The band of the bend of OH bonded to Si (2 modes per cell) at the reacting site before the step Y-O-H* + HfCl4 → Y-O-HfCl3* + HCl (earlier: YCp3 binds at O-H and loses Cp as CpH, then H2O replaces the grafted group's Cp with OH, releasing CpH (twice)) on OH-terminated α-cristobalite SiO2(101) with 4.9 single Si-OH groups per nm² (cell area 1.6 nm²) was studied in rev-vdW-DF2 (remark: such values missed their lab check in r2SCAN+rVV10; one OH had gained or lost an atom beforehand, which the equation doesn't show), where its harmonic vibrational frequency (intensity-weighted average) equals 987 1/cm.